| compound | space group | case | measured | method | remark | result |
|---|---|---|---|---|---|---|
| Mg₂SSe | I4̄2d | - | - | PET-OMAD-S+D3(BJ) (machine-learned potential) | - | lattice thermal conductivity (κxx + κyy + κzz)/3 at 300 K 7.110 W/m-K; basal-plane (⊥ c) lattice thermal conductivity at T = 300 K 7.144 W/m-K; lattice thermal conductivity parallel to c (300 K) 7.041 W/m-K; orientation-averaged phonon thermal conductivity at 300 K for isotopically pure material 7.331 W/m-K |
| w-BN | P6₃mc | -4.5% strain applied along the [112̄0] axis | unstrained BN (cubic, F-43m): thermal conductivity 740 W/(m K) (296 K); unstrained BN (hexagonal, P63/mmc): thermal conductivity 1.7 W/(m K) (polycrystal, along c, 298 K, pyrolytic BN, textured); unstrained BN (phase not stated): thermal conductivity 390 W/(m K) (in the basal plane, 300 K, pyrolytic, parallel to layers, 95.6% dense) | PET-OMat-S (machine-learned potential) | - | lattice thermal conductivity (κxx + κyy + κzz)/3 at 300 K 778.9 W/m-K; basal-plane (⊥ c) lattice thermal conductivity at T = 300 K 815.6 W/m-K; lattice thermal conductivity parallel to c (300 K) 705.5 W/m-K; orientation-averaged phonon thermal conductivity at 300 K for isotopically pure material 1423 W/m-K |
| LiZrRhGe | F4̄3m | - | - | r2SCAN | - | lattice thermal conductivity (κxx + κyy + κzz)/3 at 300 K 16.84 W/m-K; orientation-averaged phonon thermal conductivity at 300 K for isotopically pure material 18.34 W/m-K |
| CdHgTe2 | I-42d | - | - | PBEsol | doubtful: two programs disagree under PBEsol | lattice thermal conductivity (κxx + κyy + κzz)/3 at 300 K 1.783 W/m-K; basal-plane (⊥ c) lattice thermal conductivity at T = 300 K 1.831 W/m-K; orientation-averaged phonon thermal conductivity at 300 K for isotopically pure material 1.789 W/m-K |